r2SCANh predicts that a neutral Sr interstitial in SrNiTeO6 (P312) (27-atom cell) (remark: doubtful) has a calculated widest gap near the Fermi level of 0.793 eV. r2SCAN predicts that a Sb substitutional on S in ordered BeS0.5Se0.5 (I-42d) (substituted fraction x = 1/8) (remark: doubtful) has a net spin moment of the cell of 0.329 μB and a largest spin moment on one atom of 0.095 μB. r2SCAN predicts that a Zr substitutional on Hf in Ti3Hf3GeSi2 (P31m) (substituted fraction x = 1/9) has a lattice constant a of 7.026 Å, a lattice constant c of 3.649 Å, a mean distance from the doped site to its 11 nearest neighbours of 2.958 Å and a change in volume per atom of 0.307 %. r2SCAN gives a Cu substitutional on Pt in Cr3Si-type PtV3 (substituted fraction x = 1/8) a density of states within about 0.4 eV of the Fermi level of 1.146 states/eV per atom. HSE06+D3(BJ) predicts that a Sb substitutional on S (site 4 of 7) in W3NbS7Se (Cm) (substituted fraction x = 1/14) (remark: doubtful: it includes the strain energy of another functional's geometry) has a substitution energy of 2.74 eV. v2-sregTM predicts that the (10-10) Cu2AuY3Mg3 surface (P-62m) (slab thickness = 6.4 Å) has a density of states within about 0.2 eV of the Fermi level of 1.035 states/eV per atom. r2SCAN gives a neutral As-site vacancy (site 2 of 2) in In6PAs2Sb3 (Cm) (24-atom cell, chemical potentials of the pure elements) a defect formation energy of 2.50 eV. r2SCAN gives a B substitutional on N in ZnNi3N (Pm-3m) (substituted fraction x = 1/8) a substitution energy of 0.37 eV. vdW-DF2 gives a neutral Cu vacancy in Cu2MnSiSe4 (I-42m) (32-atom cell, from the pure elements) (remark: doubtful: it includes the strain energy of another functional's geometry) a defect formation energy of -0.33 eV. r2SCAN+D3(BJ) predicts that ZrI3 (P-31m) has a lattice constant a of 7.351 Å and a lattice constant c of 6.538 Å. r2SCAN gives the (001) Sn6Ni4Ca surface (I-42m) (slab thickness = 14.0 Å) a mean distance to the nearest neighbour of 2.586 Å, a distance between the film's outermost nuclei of 13.59 Å and a shortest distance between two atoms of 2.438 Å. r2SCAN+rVV10 gives the (100) NiInO3 surface (Pnma) (slab thickness = 10.6 Å) a surface energy of 1.77 J/m2.